First-principles data

PET-OMAD-S (machine-learned potential) gives a two-dimensional (2D) nanosheet of Hf4SeS3Te4 (remark: doubtful: the cell and its end members may not have kept one structure) a mixing enthalpy ΔH_mix with respect to HfSeTe and HfSTe in the same 2D structure of -0.776 meV/atom.

WC gives a two-dimensional (2D) nanosheet of Hf2SeSTe2 (remark: doubtful: it includes the strain energy of another functional's geometry) a mixing enthalpy ΔH_mix with respect to HfSeTe and HfSTe in the same 2D structure of -0.786 meV/atom.